DFT results

r²SCAN with semicore states run on low-density a-InGaZnO4 model with ρ = 4.75 g·cm⁻³, O atom (bonded to 1 In, 1 Ga and 1 Zn at 1.83 to 2.13 Å), pristine, quenched model 5 (remark: such values missed their lab check; a learned potential made the glass; the sign means little, as η is near 1) finished: ¹⁷O quadrupole coupling constant (C_Q) = 3.18 MHz